1. SrCuMnGe2 (100) surface [I-4m2, tetragonal], film 4.2 angstroms in thickness: DFT (r2SCAN) net spin moment 0.8 μB per atom
2. MgSnZn2O4 [Cm]: DFT (PBEsol) unit-cell edge length a 12.00 Å, b lattice parameter 3.352 Å, lattice parameter c 5.597 Å